Computed values

Formula	Case	Method	Remark	Result
near-interface carbon interstitial in SiO2/4H-SiC(11-20)	2.2 Å into the amorphous SiO2 from interface 1, bonded to 1 O + 1 Si at charge +2, bonded to 1 O + 2 Si at charge -2, Fermi level at the VBM of 4H-SiC, against graphite	r2SCAN meta-GGA	one site in one model; includes a wider rearrangement of the stack; the defect moves or rebonds away from this site; not checked against measurements	defect formation energy in charge state +2 4.74 eV
zinc oxide	Pt_{Zn}, charge +2, spin 1, about C3v symmetry, nucleus: Zn with 4 O at 1.94 to 2.02 Å, 3.36 Å from the atom with the most spin, mean of 6 alike	PBEsol on HSE06 geometries	the ground state is unsure	⁶⁷Zn electric quadrupole coupling e²qQ/h 17.2 MHz; integrated spin magnetization in the atom's Voronoi volume 0.017 electrons
Ru(0001) surface with a 1/4 ML p(2×2) oxygen adlayer in hcp hollow sites	C atom (bonded to 3 H and Si; C-Si 1.87 Å) of intact adsorbed SiMe3(NMe2), surface concentration Γ = 0.99 nm⁻²	r2SCAN on r2SCAN+rVV10 geometries	-	Bader charge on C in the ground state -0.80 e; Bader charge on core-ionised C, counting the hole's positive charge -1.45 e; ΔN_Bader of the adsorbate (core-hole state minus ground state, overestimates charge transfer) 0.39
cassiterite (tin dioxide)	N_{O}, in the q = -1 charge state	r2SCAN meta-GGA	-	N off-site displacement Δr 0.01 angstrom
amorphous 1:1:2 indium-gallium-zinc oxide	O atom (bonded to 2 In and 2 Zn; 2.37 Å from the defect) at interstitial H (charge -1; as a hydroxyl; nearest metals Zn at 2.4 Å, Zn at 2.5 Å, Zn at 2.6 Å, In at 2.8 Å and Zn at 3.1 Å)	LAK on r2SCAN geometries	such values missed their lab check; a learned potential made the glass; it may ionize in a larger cell; metals trap two of the electrons, and in HSE06 such forms are almost never as stable as charge +1	oxygen-17 quadrupolar coupling C_Q 0.53 MHz
α-cristobalite SiO2(101) with 4.9 single silanols per nm²	Si atom (in C6H15O3Si; bonded to 3 O, and to O of the surface) of the adsorbed product of the step O-H* + Si(OEt)4 → O-Si(OEt)3* + EtOH, coverage 0.61 per nm²	r2SCAN ΔSCF on r2SCAN+rVV10 geometries	its lab check passed, but had no case like this; the product may have lower forms	Si 2p3/2 core ionization energy (relative to the vacuum level of the surface with no adsorbate, calibrated using one experimental peak) 108.27 eV; Si 2p3/2 core-level shift with respect to the substrate line -0.37 eV; initial-state component of the Si 2p3/2 binding energy shift with respect to the substrate line -0.35 eV; final-state contribution to the Si 2p3/2 core-level shift relative to the substrate peak -0.02 eV
Ir-substituted (Al site) asymmetric 52.2° Σ75 (3 -4 0)/(2 -11 10) boundary in IrAl (CsCl type)	antisite coverage 2.98 atoms/nm², most stable arrangement identified	PBEsol + SOC + Landauer transport	the same calculation in r2SCAN missed its lab check on pure metals' clean boundaries; includes any change in the boundary's own structure; may not be converged	solute-induced increase in specific grain boundary resistance -0.87 fΩ m²
non-crystalline Si3N4 with 4.3 surface NH2 and 4.3 surface NH per square nanometer	reaction [C4H7O2]* + MoO2Cl2 → Cl* + [C4H7O2]MoO2Cl at a full inhibitor layer of butanoic acid (bound by nPrCOOH + NH2* → C4H7O2* + NH3; 4.3 per nm²), less one molecule per cell,, 1.16 nm² supercell, gas pressure 10 Pa	transition-state theory on r2SCAN+rVV10	not checked against measurements; an unconfirmed saddle; its edge-sharing tetrahedra may be unusually reactive; one patch of a glass that a learned potential made; the slab has a lower form; with estimated vibrations	log₁₀ of the net reaction rate per surface site (s⁻¹) at 250 °C, side reactions ignored -9.2; log₁₀ of the net reaction rate per surface site (s⁻¹) at 400 °C, side reactions ignored -7.3; log₁₀ of the net reaction rate per surface site (s⁻¹) at 550 °C, side reactions ignored -6.1
free pair of neutral niobium and rhenium atoms	collision: head-on, energy: CM frame, electronic state: lowest found	scalar-relativistic MP2	not checked against measurements	internuclear separation at closest approach for E = 1000 eV 0.710 angstrom; internuclear separation at closest approach for E = 3000 eV 0.523 angstrom
amorphous 10:1:1 indium-gallium-zinc oxide	O atom (bonded to 3 In and 1 Zn; 2.46 Å from the defect) at an O vacancy holding two H (charge +2; as one H on metal and a hydroxyl; the missing O was bonded to 3 In; nearest metals In at 1.8 Å, In at 2.3 Å, In at 2.3 Å, In at 3.2 Å and In at 3.6 Å)	r2SCAN meta-GGA	not checked against measurements; a learned potential made the glass; without the cell's charged background, about 0.2 eV higher per unit of positive charge; with the core hole its sign may differ	initial-state chemical shift of the O 1s binding energy from its mean in the defect-free film 0.62 eV; initial-state O 1s core-level binding energy shift relative to the same atom in the defect-free structure 0.56 eV
thermal ALD of Rh on Rh(111) from RhH(PF3)4, then chd	doses: 10 Pa for 2 s then 100 Pa for 10 s, with 5 s purges, chd: 1,3-cyclohexadiene	a mean-field microkinetic model on RPBE//rev-vdW-DF2 (worse than guessing on published processes)	this model missed its lab check; no growth of Rh; that may be false, as this functional puts deposition too far uphill	net Rh deposition per ALD cycle at 100 °C 0.00 atoms/nm²; net Rh deposition per ALD cycle at 200 °C 0.00 atoms/nm²; net Rh deposition per ALD cycle at 300 °C 0.00 atoms/nm²; net Rh deposition per ALD cycle at 400 °C 0.00 atoms/nm²
the reaction Al(CH3)F2* → AlF2* + CH3* on Al-terminated Al3Ti(110)	-	rev-vdW-DF2	this method missed its lab check; the top lies below the separated reactants or products	transition-state energy relative to the adsorbed reactant 0.51 eV; transition-state energy relative to the gas-phase reactant -1.34 eV